DFT results

Crystal  Space group  Functional  Calculated bandgap energy [eV]
NbCoO$_3$  R-3, rhombohedral  r2SCAN  0.89
BaFeSeO6  P312  HSE06  3.10
Zn$_4$MgTe$_5$  I-4m2, tetragonal  N12-SX  2.36
HfSi$_2$GeO$_8$  Cmm2, orthorhombic  HSE06  4.65
Ca$_3$Al$_2$GaSi$_2$TaO$_{14}$  C2, monoclinic  HSE06  6.25
VW$_3$C$_2$N$_2$  R-3m, rhombohedral  AM05  0.00
CsLiSe  P4/nmm  HSE06  3.38
CdAuCuSiTe$_4$  I-4, tetragonal  sX-LDA  0.86